Formula	Symmetry	Case	Theory	Result
Ca2TiGeO6	R3, no. 146	-	HSE06	volume 11.8 Å3/atom
(110)-oriented WOCl4 surface	I4, no. 79	-	r2SCAN+rVV10	surface energy σ 0.12 J m-2
(102)-oriented BaAlON surface	Pbca, no. 61	-	r2SCAN+rVV10	surface energy σ 1.08 J m-2
orthorhombic ZnSiN2	-	temperature: 300, grain: 20	r²SCAN	lattice thermal conductivity along the most conductive direction at 300 K (BTE, r2SCAN) 60.21 W/(m·K); average lattice thermal conductivity κL at 300 K without isotope scattering (Boltzmann transport equation, r2SCAN) 57.55 W/(m·K); four-phonon scattering fraction for heat-carrying modes at 300 K from the Boltzmann transport equation with r2SCAN 3.8 %; Λ at κ_cum/κL = 0.5 (r2SCAN phonon BTE, 300 K) 728.8 nm; κL along a at 300 K (BTE, r2SCAN) 50.95 W/(m·K); lattice contribution to the thermal conductivity along b at 300 K (Boltzmann transport, r2SCAN meta-GGA) 55.82 W/(m·K)
GaSi2P	R3m, no. 160	-	r²SCAN	density 3.22 g cm⁻³; E_coh 4.13 eV per atom
Gd2W2O9	P21/c, no. 14	-	r²SCAN	Λ at κ_cum/κL = 0.5 (r2SCAN phonon BTE, 300 K) 21.9 nm; four-phonon scattering fraction for heat-carrying modes at 300 K from the Boltzmann transport equation with r2SCAN 4.5 %
Sr4NiCu3	P-6m2, no. 187	-	r²SCAN	density 4.07 g cm⁻³; energy above the convex hull of competing phases 12 meV atom⁻¹; E_coh 2.99 eV per atom; DOS at EF 0.65 per eV per atom
Li2VHO2	P-3m1, no. 164	-	r²SCAN	ΔEf -1.86 eV per atom
K2NiF5	P212121, no. 19	-	r2SCAN+U	density 3.38 g cm⁻³; energy above the convex hull of competing phases 11 meV atom⁻¹
Lu4Sb3Se	Cmmm, no. 65	spin-orbit: if heavy	the Boltzmann equation for a metal (on r2SCAN's electron-phonon coupling, with PBEsol's spin-orbit correction)	resistivity due to phonon scattering at 300 K, calculated with the r2SCAN functional and any correction for spin-orbit interaction 20.88 uOhm cm; electrical resistivity due to phonon scattering at 300 K in the direction of highest conductivity (r²SCAN plus any spin-orbit coupling correction) 20.42 uOhm cm; maximum-to-minimum directional resistivity ratio from r2SCAN with any spin-orbit coupling correction 1.04; conduction-electron mean free path at 300 K calculated with r2SCAN plus any correction for spin-orbit interaction 13.1 nm; Drude scattering time τ at 300 K 16.2 fs; ρ(300 K) for 8 nm × 8 nm wire (r2SCAN, SOC-corrected where applicable) 38.3 uOhm cm
NiGeTe	Pca21	(010) surface, no spin	r²SCAN	WF 4.28 eV
PrRuO4	P21/c, no. 14	-	derived from displacements and Berry phases for the dielectric response (r2SCAN+U)	mean wavenumber of the polar vibrational modes 149 cm⁻¹
Mo3AlGe3Si2	C2, no. 5	-	r²SCAN	ΔEf -0.25 eV per atom
Na5Ca2N	R-3m, no. 166	-	phonons alone in r2SCAN, at 300 K	conduction-electron mean free path at 300 K calculated with r2SCAN plus any correction for spin-orbit interaction 34.1 nm; resistivity due to phonon scattering at 300 K, calculated with the r2SCAN functional and any correction for spin-orbit interaction 5.15 uOhm cm
LiBe5NOF12	Cm, no. 8	-	HSE06+D3	net magnetic moment μ 0.00 μ_B/atom
AgZnPSe4	I-4, no. 82	-	DD-r2SCANH with spin-orbit coupling	theoretical E_gap 2.70 eV
Bi2TeS2	R3m, no. 160	temperature: 900, bands: hse06, carriers: holes, doping: 19	AMSET without the carriers' screening of phonons (r2SCAN's bands fitted to HSE06's, with spin-orbit coupling)	thermoelectric power from AMSET for 10¹⁹ holes/cm³ at 900 K 29 μV K⁻¹; (S²σ)_max for hole doping (AMSET, T = 900 K) 14.2 μW/(cm K²); (S²σ)_max for hole doping along the highest-PF axis (AMSET, T = 900 K) 15.9 μW/(cm K²); thermoelectric power factor (PF) anisotropy ratio, best/worst axis, with hole doping optimized for the best axis (AMSET, T = 900 K) 1.4; figure of merit zT at 900 K and optimal hole doping, using an assumed value of κl 0.68
rhombohedral BiI3	R-3	-	r2SCAN+rVV10	shear modulus G 7 GPa; elastic modulus 18 GPa
Si2O	P63/mmc, no. 194	-	HSE06	theoretical E_gap 0.00 eV
BaAl2Ge2	Pnma, no. 62	temperature: 300	Boltzmann equation in PET-MAD, on a structure that the potential relaxed and DFT didn't	off-diagonal fraction κOD/κL at 300 K (phonon Boltzmann transport, MLFF) 2.74 %; fractional four-phonon scattering rate Γ4/Γ_tot of heat-carrying phonons at 300 K from the Boltzmann transport equation (BTE) using an ML interatomic potential 7.7 %; mean free path above which phonons carry half of the heat at 300 K (Boltzmann transport, machine-learned potential) 28.8 nm; lattice thermal conductivity along the a axis at 300 K from the Boltzmann transport equation with a machine learning interatomic potential 3.31 W/(m·K); phononic thermal conductivity κph parallel to the crystallographic b axis at 300 K from the BTE with a machine learning potential (MLP) 6.50 W/(m·K); κph ∥ c (300 K, BTE, ML potential) 2.94 W/(m·K)
Ac2Ge2O7	P21/c	(10-1) surface	r²SCAN	ionization energy 6.54 eV
fluorite-type ZrH2	-	-	r²SCAN	theoretical E_gap 0.00 eV
Si11As4	F-43m	(100) surface	r²SCAN	surface energy σ 1.20 J m-2
Ag4Zn	P213, no. 198	-	r²SCAN	shear modulus G 21 GPa; elastic modulus 59 GPa
ScSnS3	P3112, no. 151	-	r²SCAN	ΔEf -1.29 eV per atom
BaN4	Pnma, no. 62	-	r²SCAN	transparency bandwidth above the lowest plasmon energy 7.35 eV; width of the photon-energy range with indefinite permittivity 0.18 eV; chroma C* 23; lightness in CIE L*a*b* colour space 81; redness (a*) -9; CIELAB b* 21
Li2Ca3Sc4O8	P-3m1	-	r²SCAN	density 3.80 g cm⁻³; energy above the convex hull of competing phases 129 meV atom⁻¹; E_coh 5.76 eV per atom; DOS at EF 0.21 per eV per atom
Ti11N20	P4/mmm, no. 123	-	r²SCAN	ΔEf -1.28 eV per atom
CeSiO4	I41/amd, no. 141	temperature: 300	r²SCAN	lattice thermal conductivity along the most conductive direction at 300 K (BTE, r2SCAN) 12.97 W/(m·K); average lattice thermal conductivity κL at 300 K without isotope scattering (Boltzmann transport equation, r2SCAN) 11.24 W/(m·K); four-phonon scattering fraction for heat-carrying modes at 300 K from the Boltzmann transport equation with r2SCAN 5.2 %; Λ at κ_cum/κL = 0.5 (r2SCAN phonon BTE, 300 K) 36.8 nm; κL along a at 300 K (BTE, r2SCAN) 10.31 W/(m·K); lattice contribution to the thermal conductivity along b at 300 K (Boltzmann transport, r2SCAN meta-GGA) 10.31 W/(m·K)
Li3UF6	Cmcm, no. 63	-	HSE06	volume 10.7 Å3/atom
RbLuF4	P21/m, no. 11	-	r2SCAN, of the electrons alone, at long wavelengths	n_max − n_min 0.022; index of refraction (n) 1.471
SrAs	P-62m	-	DD-RSH-CAM with spin-orbit coupling	theoretical DD-RSH-CAM direct–fundamental gap difference Eg,dir − Eg 0.88 eV